First-principles data

the surface reaction SiH3Cl_ads → SiH3_ads + Cl_ads on NiSi(111), Ni/Si termination was studied in harmonic transition-state theory on RPBE//rev-vdW-DF2 (remark: a lower path, on which other bonds change too, may exist), where its log10 of the backward rate constant in s⁻¹ (300 °C, per site at unit coverages) equals -4.1 and its log10 of the reaction probability per collision from the gas (300 °C) equals -10.2.
the dissociation of adsorbed CHC to adsorbed CH and C on the Mo(110) surface with atomic oxygen preadsorbed at a coverage of 6.2 nm⁻² (lateral cell area: 1.12 nm²) was studied in harmonic transition-state theory on optB88-vdW//rev-vdW-DF2 (remark: the same calculation in rev-vdW-DF2 missed its lab check on clean surfaces' barriers; the layer rearranges into a higher form than its reference, and a lower one may exist), where its log10 of the backward rate constant in s⁻¹ (300 °C, per site at unit coverages) equals -1.2.
Within harmonic transition-state theory on r2SCAN+rVV10//rev-vdW-DF2, the reaction RuO3(OH)* → RuO4* + H* on Ru(10-11) (remark: the same calculation in rev-vdW-DF2 missed its lab check on barriers; the barrier may be far too high, as the path may not begin at the reactant's lowest pose) is found to have a log10 of the backward rate constant in s⁻¹ (300 °C, per site at unit coverages) of -0.5.
Within harmonic transition-state theory on rev-vdW-DF2, the elementary step *SiBrCl → *SiBr + *Cl on the Si/Ti-terminated (131) facet of TiSi2 (C54 structure, a < b < c) (remark: this method missed its lab check on barriers; a lower minimum than the products' lies just after the saddle) is found to have a log10 of the backward rate constant in s⁻¹ (300 °C, per site at unit coverages) of 13.1.
the reaction CH2CC* → CHCC* + H* on Si-terminated TaSi2(10-12) was studied in harmonic transition-state theory on rev-vdW-DF2 (remark: this method missed its lab check on barriers; the surface itself rearranges), where its log10 of the backward rate constant in s⁻¹ (300 °C, per site at unit coverages) equals 4.9.
Within harmonic transition-state theory on optB88-vdW//rev-vdW-DF2, loss of a C atom from CHC* to the Co/Si-terminated CoSi(100) surface, leaving CH* + C* (remark: the same calculation in rev-vdW-DF2 missed its lab check on barriers; the surface itself rearranges) is found to have a log10 of the backward rate constant in s⁻¹ (300 °C, per site at unit coverages) of 4.8.
the reaction SiClN(C(CH3)(NCH3))(CH3)* → SiN(C(CH3)(NCH3))(CH3)* + Cl* on Ru/Si-terminated CsCl-type RuSi(110) was studied in harmonic transition-state theory on r2SCAN+rVV10//rev-vdW-DF2 (remark: the same calculation in rev-vdW-DF2 missed its lab check on barriers; the surface itself rearranges; a lower minimum than the products' lies just after the saddle), where its log10 of the backward rate constant in s⁻¹ (300 °C, per site at unit coverages) equals 11.2.
the reaction cyclo[C(CH3)CH2CH2CHCH]* → MeCpH* + H* on Sc/Si-terminated ScSi(010) (axes c < a < b) (MeCpH: 1-methylcyclopentadiene) was studied in harmonic transition-state theory on RPBE//rev-vdW-DF2 (remark: the barrier may be too low, as DFT didn't follow the whole path), where its log10 of the backward rate constant in s⁻¹ (300 °C, per site at unit coverages) equals 6.4.